Simulation summary

[GGA-PBEsol] MnSbS2Br (C2/m), (010) surface, 5.7 Å film: magnetic moment per atom = 0.93 Bohr magnetons per atom
[LDA] SSeSn (P1), aluminum on the tin site (next to 5 S and 1 Se), 1 in 8 (remark: doubtful: it includes the strain energy of another functional's geometry): substitution energy E_sub = -0.92 eV
[LDA] Co3Pd (Imm2): magnetic moment per atom = 1.34 Bohr magnetons per atom
[r²SCAN] Mg2Zn3O5 (Imm2), N substituting for O (site 3 of 3), 20% N: total magnetic moment per cell = 1 μ_B
[PBE+D3(BJ)] Hf4S5Se3 (Cm), 2D form, 1 layer: cleavage energy Ecl = 0.41 J m-2
[r²SCAN] Zr2CS MAX phase (P63/mmc), P substituting for S, 1 in 8 (remark: doubtful): substitution energy E_sub = 1.09 eV
[GGA-PBEsol] SbSn2 (P2): cell length a = 3.155 Å, lattice parameter b = 25.05 Å, cell parameter along the c axis = 4.425 Å, theoretical density = 7.273 g/cm³, nearest-neighbor distance averaged over all atoms = 3.040 Å, cell angle beta (conventional cell) = 110.3 degrees
[LDA] yttrium oxytelluride (I4/mmm), (100) facet, 5.8 Å film (remark: doubtful: it includes the strain energy of another functional's geometry): surface energy γ = 1.49 J m-2